Calculated properties

With DFT-r2SCAN, we obtain for Nb diffusion along the Σ5(310)[001] STGB in fcc Rh (remark: this method missed its lab check) an E_m of the Nb–vacancy complex on Rh sites, ∥ [001] of 1.14 eV, an E_m of the Nb–vacancy complex on Rh sites, ∥ [1-30] of 1.28 eV and an E_m(Nb_i) along [1-30], interstitial or interstitialcy of 0.78 eV.